{"formula": "triclinic Mg4TiSnO8", "sg": "P-1", "case": "biaxial ε∥ = -1.5%, (001) plane", "xc": "r2SCAN meta-GGA", "remark": "doubtful", "mh* (harmonic average over directions) [m_0]": 2.098}
{"formula": "trigonal LiAcFeH6", "sg": "P3m1", "xc": "HSE06 hybrid DFT", "length of lattice vector a [angstrom]": 4.785, "c-axis length [angstrom]": 4.472, "ρ_calc [g/cm3]": 5.541, "average nearest-neighbor distance [angstrom]": 1.746, "shortest center-to-vertex distance in the Li coordination polyhedron [angstrom]": 1.971, "maximum first-shell bond length around lithium [angstrom]": 1.971}